Simulation summary

formula & space group & case & theory & result & experiment \\
\hline
gallium(III) arsenide (GaAs) & F$\bar{4}$3m & temperature: 300, grain: 20 & Boltzmann equation in PET-MAD, on a structure that the potential relaxed and DFT didn't & mean lattice thermal conductivity at 300 K by the Boltzmann equation in a learned potential 36.39 W/(m K); lattice thermal conductivity in its best direction at 300 K by the Boltzmann equation in a learned potential 36.39 W/(m K); lattice thermal conductivity in its worst direction at 300 K by the Boltzmann equation in a learned potential 36.39 W/(m K); ratio of the best direction's lattice thermal conductivity to the worst's at 300 K by the Boltzmann equation in a learned potential 1.00; mean lattice thermal conductivity with one isotope of each element at 300 K by the Boltzmann equation in a learned potential 37.15 W/(m K); mean width of the phonons, as a share of their frequency, at 300 K by the Boltzmann equation in a learned potential 0.52 % & thermal conductivity 46 W/(m K) (typical value) \\
Mn7PdN2 & P4/mmm & - & r²SCAN & bulk modulus 134 GPa & - \\
YCuIn2 & I4/mmm & - & PBEsol & formation energy -0.4 eV/atom & - \\
CsAgThS$_3$ & Cmcm & - & r2SCAN+rVV10 & net magnetic moment 0.0 μB/atom & - \\
MgInGaTe$_4$ & I$\bar{4}$ & - & r2SCAN+rVV10 & volume 33 Å³/atom & - \\
(010)-oriented In$_3$AsP$_2$ surface & Cc & - & r2SCAN+rVV10 & ionization energy 5.3 eV & - \\
(0001)-oriented SrSn$_3$Te$_4$ surface & R$\bar{3}$m & - & r2SCAN+rVV10 & surface energy 0.4 J/m2 & - \\
Sc$_2$PdGe & P2$_1$/m & - & r2SCAN, from the Fermi surface & mean plasma frequency 1.75 eV & - \\